DFT results

| Formula | Symmetry | System | Method | Result |
|---|---|---|---|---|
| TaW | - | (100) film, about 8 Å thick, with Mo for the outermost Ta | GGA-PBEsol | electron work function 4.13 eV |
| cadmium zinc telluride (CdZnTe$_2$) | No. 160 | - | GGA-PBE | calculated E$_g$ 0.62 eV |
| potassium gold oxide (K$_3$AuO) | No. 221 | - | MACE-MPA-0 (machine-learned potential) | Hill shear modulus 10.85 GPa; Young's modulus (Voigt–Reuss–Hill average) 27.08 GPa; stiffness matrix element C11 36.95 GPa; stiffness matrix element C12 8.41 GPa; stiffness matrix element C44 9.02 GPa |
| Ta2Nb2TeSe7 | - | sheet | GGA-PBE | density of electronic states g(E) within roughly 0.4 eV on either side of the Fermi level 0.539 states/eV per atom |